First-principles data

- ZnPdCu2 (P4/mmm): DFT (PBEsol) (remark: doubtful: the cell and its end members may not have kept one structure) E<sub>mix</sub> (ref. PdCu and ZnCu, both Pm-3m) -166.5 meV/atom